[r2SCAN+U] MgMnP2O7 (space group P-1): E(VB) − E(VB−1) in the spin channel of the valence-band maximum = 0.07 eV
[r²SCAN] PuO(AsO4) (space group C2/c): E(VB) − E(VB−1) in the spin channel of the valence-band maximum = 0.13 eV
[r2SCAN+U] Cs2TlNi2F7 (space group I4/mmm): E(VB) − E(VB−1) in the spin channel of the valence-band maximum = 0.00 eV
[r2SCAN+U+rVV10] Mg3MnI8 (space group R-3m): E(VB) − E(VB−1) in the spin channel of the valence-band maximum = 0.20 eV
[r²SCAN] Na3Cr3GeSe8 (space group R-3m): E(VB) − E(VB−1) in the spin channel of the valence-band maximum = 0.00 eV
[r2SCAN+U] manganotapiolite (manganese tantalate): E(VB) − E(VB−1) in the spin channel of the valence-band maximum = 0.06 eV
[r2SCAN+rVV10] Tl2CeP2S7 (space group P21/c): E(VB) − E(VB−1) in the spin channel of the valence-band maximum = 0.00 eV, E_VBM − E_VBM(opposite spin) = 1.15 eV
[r²SCAN] RbYb(SO4)2 (space group P2/c): E(VB) − E(VB−1) in the spin channel of the valence-band maximum = 0.00 eV, E_VBM − E_VBM(opposite spin) = 0.13 eV
[r2SCAN+U] TaWO4 (space group Cmmm): E(VB) − E(VB−1) in the spin channel of the valence-band maximum = 0.20 eV
[r2SCAN+U] Mn8O13F3 (space group Pm): E(VB) − E(VB−1) in the spin channel of the valence-band maximum = 0.37 eV
[r2SCAN+U] K3Ni2AsO6 (space group C2/m): E(VB) − E(VB−1) in the spin channel of the valence-band maximum = 0.00 eV
[r2SCAN+U] Ca3Fe2Hf2SiO12 (space group I41/acd): E(VB) − E(VB−1) in the spin channel of the valence-band maximum = 0.00 eV